Compound  Case  Method  Remark  Passivation reaction energy (negative if exothermic) exchanging atoms with N2 molecules and O2 molecules (Fermi level at mid-gap of orthorhombic Hf0.5Zr0.5O2) [eV]
O vacancy with 2 N in place of 2 O beside it near the interface of orthorhombic Hf0.5Zr0.5O2(100) on amorphous Al2O3  0.7 Å into the amorphous Al2O3 from interface 1  r2SCAN  one site in one model; a lower structure may be missing; not checked against measurements  8.16